Computed values

| Compound | Symmetry | Theory | Remark | Mixing energy relative to VRu and TiRu in the Pm-3m structure [meV atom⁻¹] |
|---|---|---|---|---|
| TiVRu2 | P4/mmm, tetragonal | revTPSS | doubtful: it includes the strain energy of another functional's geometry | 8.063 |